Mo on Sr's site in cubic SrTiO3 [Pm-3m] was studied in DD-RSH-CAM (remark: this charge state isn't settled), where its distance between Mo and its nearest neighbor O in the +4 charge state equals 1.67 Å, its displacement of Mo from the lattice site in charge state +4 equals 0.78 Å, its distance between Mo and its nearest neighbor O in the +2 charge state equals 1.94 Å and its displacement of Mo from the lattice site in charge state +2 equals 0.93 Å.
Cu-precovered (21.9 nm⁻²), Al-terminated θ-CuAl2(001) with adsorbed AlH(CH3)2 (1.46 nm² cell) was studied in RPBE//rev-vdW-DF2 (remark: the same calculation in rev-vdW-DF2 missed its lab check on clean surfaces; the surface itself rearranges; the layer rearranges into a lower form than its reference; it may split as it lands; the layer has a lower arrangement that the search missed; the layer is metastable), where its chemisorption or physisorption energy (negative if bound) equals -1.49 eV and its change in adsorption energy relative to the clean surface (positive = weaker binding) equals -0.52 eV.
An O atom (bonded to 1 Ga and 3 Zn; 3.84 Å from the defect) at an O vacancy (charge 0; the missing O was bonded to 1 Ga and 3 Zn; nearest metals Ga at 1.6 Å, Zn at 1.8 Å, Zn at 2.5 Å, Zn at 2.7 Å and Ga at 3.6 Å) in amorphous gallium-zinc oxide (1:1 Ga:Zn) was studied in HSE06 on r²SCAN geometries (remark: such values missed their lab check; a learned potential made the glass), where its ¹⁷O quadrupole coupling constant (C_Q) equals 4.26 MHz.
Cl on O's site in amorphous In-Ga-Zn oxide (In:Ga:Zn = 3:2:1) (at an O site originally bonded to Zn at 2.01 Å, In at 2.04 Å, In at 2.10 Å) was studied in HSE (remark: a learned potential made the glass; not checked against measurements; one site in one model), where its energy of the oxygen vacancy filling reaction with half a molecule of Cl2 (defect charge 0 unfilled and +1 filled, Fermi level at the conduction band minimum, negative if favoured) equals -1.62 eV and its energy of the oxygen vacancy filling reaction with half a molecule of Cl2 (defect charge +2 unfilled and +1 filled, Fermi level at the conduction band minimum, negative if favoured) equals -1.52 eV.
the gas-phase reaction InCl2(dmp) → InCl2 + dmp (dmp: 3-dimethylaminopropyl) was studied in a collision-limit estimate on CCSD(T)//PBE0-D3(BJ) (remark: not checked against measurements), where its log10 of the upper limit to the high-pressure-limit rate constant (s⁻¹) at 200 °C equals -18.2, its log10 of the upper limit to the high-pressure-limit rate constant (s⁻¹) at 300 °C equals -11.3 and its log10 of the upper limit to the high-pressure-limit rate constant (s⁻¹) at 400 °C equals -6.5.
The nitrogen self-interstitial (N(i)) in c-BN (charge +1, spin 1, about D2d symmetry, nucleus: B with 4 N at 1.55 to 1.56 Å, 6.04 Å from the atom with the most spin, mean of 8 alike) was studied in HSE (remark: in a test radical the isotropic part was over 25% off the all-electron value), where its isotropic component of the boron-11 hyperfine interaction equals 0.87 MHz and its dipolar hyperfine coupling T of ¹¹B (A∥ = a_iso + 2T) equals 0.07 MHz.
SiH3F on the Si-terminated PtSi(011) surface (axes b < a < c) was studied in optB88-vdW//rev-vdW-DF2 (remark: the same calculation in rev-vdW-DF2 missed its lab check), where its chemisorption or physisorption energy (negative if bound) equals -0.31 eV and its formation energy relative to HF(g), SiH4(g) and H2(g) equals -1.47 eV.
Bis(ethylbenzene)molybdenum adsorbed on bare (111) face of platinum (1.07 nm² cell) was studied in transition-state theory on rev-vdW-DF2//r²SCAN+rVV10 (remark: this method missed its lab check on desorption; a structure isn't fully relaxed; crowded by its periodic images; its electronic state is in doubt; the adsorbed molecule has a nearly broken bond), where its Arrhenius activation energy of molecular desorption at 250 °C equals 2.90 eV, its log10 of the molecular desorption rate constant in s⁻¹ at 150 °C equals -13.8, its log10 of the molecular desorption rate constant in s⁻¹ at 250 °C equals -7.2, its log10 of the molecular desorption rate constant in s⁻¹ at 350 °C equals -2.7 and its log10 of the molecular desorption rate constant in s⁻¹ at 450 °C equals 0.5.
vacancy-compensated Ca-doped HfO2 (monoclinic, P21/c) with 3.12% Ca on cation sites and 1.56% vacancies on O sites (clamped to the polar phase's (111) plane at -2% biaxial strain, in its own lowest orientation, one quasi-random Hf31CaO63 cell) was studied in LDA (remark: not checked against measurements; the monoclinic phase is strongly distorted), where its shortest pseudocubic lattice parameter equals 4.983 Å, its intermediate-length cell edge in the pseudocubic setting equals 5.097 Å and its longest pseudocubic axis equals 5.286 Å.
Within RPBE ΔSCF on r²SCAN+rVV10 geometries, a Cl atom (bonded to Hf, and to 3 Mo of the surface; one of 2 alike) of intact adsorbed HfCp2Cl2 on bare Mo(110) (coverage 0.89 per nm²) (remark: not checked against measurements; at best metastable, as a reacted form is lower) is found to have a core-level Cl 2p3/2 binding-energy shift (relative to Cl bonded to Hf in gaseous HfCp2Cl2, after adding the adsorbate-free surface's work function) of 0.17 eV.
A Br atom (bonded to 3 Ir of the surface) of adsorbed atomic Br on adsorbate-free Ir (111) facet (coverage 0.98 per nm²) was studied in r²SCAN+rVV10, where its Br–Ir bond length to the surface equals 2.59 Å and its Δz above the uppermost heavy atom of the adsorbate-free surface equals 2.0 Å.
Ta(HBr)(NH2)Br2* on the N-terminated ε-TaN(10-11) surface was studied in rev-vdW-DF2 (remark: this method missed its lab check; some starts fell apart, so it may be short-lived), where its formation energy (reference phases: Ta(s), HBr(g), NH3(g), H2(g)) equals -5.67 eV.